Computed values

crystal & system & theory & remark & result \\
\hline
sandwich of non-crystalline HfO₂ between TiN(001) slabs (oxygen content raised by 5.2 atoms per nm²) & Ti atom (bonded to 1 O at 1.80 Å and 5 N at 2.09 to 2.24 Å; bonded to the added O; in the electrode's outer plane) at interstitial O (1.8 Å into the amorphous HfO2 from the electrode's outer plane) in a stack & LAK ΔSCF on r2SCAN geometries & atoms' shifts narrowly missed their lab check; one small model of the interface; the stack has a lower, rebuilt form; includes a wider rearrangement of the stack; atoms move off their sites & Ti 2p core-level shift (CLS) referenced to the same atom in the defect-free cell 0.00 eV \\
amorphous HfO2 between TaN(001) electrodes & Hf atom (bonded to 5 O at 2.02 to 2.81 Å and 1 N at 2.15 Å; 2.3 Å into the amorphous HfO2 from the electrode's outer plane) in a stack & PBEsol ΔSCF on r2SCAN geometries & atoms' shifts narrowly missed their lab check; one small model of the interface; a final state screened by an electron from the metal, up to 1 eV under the poorly screened one; the oxide's binding energies are probably too high & Hf 4f BE shift vs. HfF₄(g) (solid from EF, gas from E_vac) -8.97 eV \\
N on O's site in amorphous In-Ga-Zn oxide (In:Ga:Zn = 10:1:1) & at an O site originally bonded to Ga at 1.83 Å, Zn at 1.94 Å, In at 2.13 Å & HISS & a learned potential made the glass; not checked against measurements, and a related check on crystals missed; one site in one model; may include the glass's own relaxation & (-/+) level's depth below the conduction band minimum 0.64 eV; (-/+) level relative to the valence band maximum 2.39 eV \\
gas-phase reaction Mo(CO)5(NMe3) → Mo(CO)4(NMe3) + CO & - & a collision-limit estimate on PBE0-D3(BJ) & not checked against measurements & maximum possible log10 k∞ at 200 °C, k∞ in s⁻¹ 0.8; maximum possible log10 k∞ at 300 °C, k∞ in s⁻¹ 3.7; maximum possible log10 k∞ at 400 °C, k∞ in s⁻¹ 5.8 \\
an O vacancy in amorphous InGaZnO4 of low density (5.53 g/cm³) & 168-atom sample no. 7 & HSE06 + transition-state theory with r2SCAN prefactors & a learned potential made the glass; not checked against measurements & base-10 logarithm of the defect diffusivity in cm²/s at 100 °C, Fermi energy at the conduction band edge, with trapping at charge 0 -23.7; base-10 logarithm of the defect diffusivity in cm²/s at 200 °C, Fermi energy at the conduction band edge, with trapping at charge 0 -18.8; base-10 logarithm of the defect diffusivity in cm²/s at 300 °C, Fermi energy at the conduction band edge, with trapping at charge 0 -15.6; base-10 logarithm of the defect diffusivity in cm²/s at 400 °C, Fermi energy at the conduction band edge, with trapping at charge 0 -13.5 \\
wurtzite AlN with Sc on 50% of the cation sites, with the dopants filling whole columns along c & stress-free, Al24Sc24N48 cell, uniform polarization reversal through the layered hexagonal structure & DFT-r2SCAN & the same calculation in r2SCAN+rVV10 missed its lab check; real films switch at far lower fields & Ec (intrinsic, max. path slope, forward) 8.0 MV/cm; intrinsic switching field from the maximum slope of the energy path, backward 8.0 MV/cm \\
elementary step CCC* → C2* + C* on TaSi₂(101̄2) with Si termination & - & rev-vdW-DF2 & this method missed its lab check; the surface itself rearranges & ETS − EIS, with the adsorbed reactant as initial state 1.90 eV \\
amorphous gallium zinc oxide with an atomic Ga:Zn ratio of 1:1 & Ga atom (bonded to 5 O; 3.48 Å from the defect) at an O vacancy holding one H (charge +1; as H on metal; the missing O was bonded to 3 Ga; nearest metals Ga at 1.7 Å, Ga at 2.0 Å, Ga at 2.7 Å, Zn at 3.2 Å and Zn at 3.2 Å) & HSE06 on r2SCAN geometries & such values missed their lab check; a learned potential made the glass & ⁷¹Ga C_Q 22.8 MHz \\